Calculated properties

Formula	Symmetry	Case	Theory	Remark	Surface energy γ [J m⁻²]
(0 1 -1)-oriented triclinic NaGdZn6V16O48 surface	P1	-	r²SCAN	-	0.6
orthorhombic C3S2 (carbon subsulfide)	Cmce	(2 0 1) face	r²SCAN+rVV10	-	0.1
(1 0 3)-oriented tetragonal AcRhSi3 surface	I4mm	-	GGA-PBEsol	-	1.4
(0 0 1)-oriented monoclinic PbLu6Bi9Te24 surface	Cm	-	r²SCAN+rVV10	-	0.1
(1 1 1)-oriented tetragonal Sr2YGa2S6F surface	P-421m	-	r²SCAN+rVV10	perhaps lowered by a distortion	0.6
(3 2 1)-oriented cubic Sc4Zr3Pt8 surface	Pm-3m	-	r²SCAN	-	1.3
Fe2PdCu	P4mm	(101) surface	r²SCAN	-	1.9
(10-10)-oriented hexagonal LiFeIr3Al surface	P-6	-	r²SCAN	-	2.3
(0 1 0)-oriented monoclinic Ag7RhP8N16 surface	P2	-	r²SCAN	-	1.2
(10-12)-oriented hexagonal Zr5Sn3O surface	P63/mcm	-	r²SCAN	-	1.4
(1 0 1)-oriented orthorhombic TbCo2P surface	Pnma	spin polarization neglected	r²SCAN	-	1.5
BeGaAlSiN4	I-4	(103) surface	r²SCAN	may be polar	3.0